Calculated properties

| Compound | Space group | System | lab value | Method | Remark | Result |
|---|---|---|---|---|---|---|
| hexagonal BiNa3(0001) | P63/mmc | thickness t = 19.3 Å | - | PBE | - | ionisation energy 2.81 eV |
| Al5Cu3Ru2(110) | C2/m | thickness t = 7.9 Å | - | PBEsol | - | work function Φ 4.55 eV |
| scheelite-type WPbO4(001) | - | thickness t = 6.0 Å | bulk WPbO4 (scheelite, I41/a): band gap 3.9 eV | PBE0@PBE | - | computed direct band gap 5.580 eV |
| ordered Al0.5In0.5N | P4/mmm | - | Al0.5In0.5N (alloy, wurtzite, P63mc): optical gap 2.56 eV (film, sputtered on sapphire, degenerate n-type 10^20-10^21 cm-3, Burstein-Moss shifted) | PBE+D3 | - | computed band gap Eg 1.10 eV |
| Ti2PtNiSi2 | Pmn21 | Pd substituting for Pt, 1 in 4 | - | PBEsol | - | substitutional energy 0.53 eV |
| α′-Ag3In | Pm-3m | (111) surface, 9.8 Å film | - | r²SCAN+SOC | - | DOS within ~0.2 eV of EF 0.414 states/eV per atom |
| Nb2CAs MAX phase | P63/mmc | P substituting for As, 1 in 8 | - | r²SCAN | - | a-axis lattice constant 3.339 angstrom; lattice constant c 11.83 angstrom; ⟨d⟩ from the doped site to its 6 NNs 2.619 angstrom; relative change in mean atomic volume -0.622 % |
| ZrSSe | - | neutral selenium vacancy in a sheet, 36-atom simulation cell | - | PBEsol | doubtful | net spin magnetic moment per cell 0.481 μB; maximum spin magnetic moment on a single atom 0.033 μB |
| Re3Ir | I4/mmm | (100) surface, 5.8 Å film | - | PBE | - | DOS within ~0.2 eV of EF 1.316 states/eV per atom |
| ordered Ta0.5Nb0.5WSe3S | Pm | - | - | rev-vdW-DF2 | - | computed band gap Eg 0.00 eV |
| FeCo2Si | Fm-3m | germanium replacing silicon, 25% Ge-doped | - | LDA | - | net spin magnetic moment per cell 22.43 μB; maximum spin magnetic moment on a single atom 2.978 μB |
| ScYN2(010) | C2/m | thickness t = 6.6 Å | - | PBEsol | - | CBM depth below vacuum 2.17 eV |
| NbWS4 | Pm | sheet, 2 layers | - | LDA | - | DOS within ~0.2 eV of EF 0.483 states/eV per atom |
| alpha-Al2S3 | - | neutral oxygen interstitial, 30-atom cell, Al-rich growth conditions | - | PBE | - | formation energy E_f -1.42 eV |
| HgCd2Zn3S6 | Pm | - | - | PBE0 | doubtful: it includes the strain energy of another functional's geometry | enthalpy of mixing ΔH_mix from the Pm end members Cd5HgS6 and Zn5HgS6 8.147 meV atom⁻¹ |
| V2NiO6 | C2/m | two-dimensional (2D) nanosheet, 1L | - | rev-vdW-DF2 | - | maximum spin magnetic moment on a single atom 1.463 μB |
| Pb4SnS2Te3 | R-3m | - | - | MACE-MPA-0 (machine-learned potential) | - | average volume per atom 31.5 Å^3/atom |
| Ge3Si3N8 | P-6 | neutral N vacancy (next to 3 Ge), 28-atom cell | - | PBE+D3(BJ) | - | net spin magnetic moment per cell 1 μB; maximum spin magnetic moment on a single atom 0.085 μB |
| body-centered cubic Mo | - | manganese at a substitutional site, substitution level 1/32 | - | r²SCAN | - | DOS within ~0.4 eV of EF 0.593 states/eV per atom; spin polarization around the Fermi energy 6.56 %; net spin magnetic moment per cell 3.242 μB; maximum spin magnetic moment on a single atom 3.413 μB |
| ordered Ge0.5Si0.5O2(010) | Cmmm | thickness t = 9.3 Å | - | rev-vdW-DF2 | - | computed band gap Eg 1.85 eV |
| Ge2SnSiO8 | P1 | - | - | PBE+D3(BJ) | - | formation energy from the elements -1.81 eV per atom |
| CuGaS2 | Pmn21 | (100) surface, 5.7 Å film | bulk CuGaS2 (phase not stated): band gap 2.4 eV (direct) | PBE | - | computed band gap Eg 0.99 eV |
| YBiO3(11-20) | P3m1 | thickness t = 5.6 Å | - | PBE | - | surface energy 0.56 J m⁻² |
| NiPtGeSi(110) | P4mm | thickness t = 7.1 Å | - | LDA | - | work function Φ 5.05 eV |